Simulation summary

r2SCAN predicts that CsRbCa2Sb2 [P4mm] (lattice parameters set to CsRbCa2Bi2 values) has an electron effective mass of 0.25 m0. r2SCAN+rVV10 gives Ga2B2N3As [Imm2] (remark: doubtful) an electron effective mass of 0.82 m0. r2SCAN+D3(BJ) predicts that H2TeAsF5 [P21] has an electron effective mass of 1.02 m0. r2SCAN gives Mg2CdZnSe4 [Cm] an electron effective mass of 0.16 m0. rVV10 predicts that C2N2Te2Se [Pnma] (under 1 GPa pressure) has an electron effective mass of 0.58 m0. PBEsol gives KNiO6I [P312] (uniaxial strain ∥ [0001]: +2.4%, transverse dimensions constant) (remark: doubtful) an electron effective mass of 3.74 m0. HSE06 gives Ag3TaSSe3 [R3m] (+1% biaxial strain in the (11-20) plane) an electron effective mass of 0.52 m0. N12 gives C9H4Cl3IO [P-1] (under 1.5 GPa pressure) (remark: doubtful) an electron effective mass of 2.46 m0.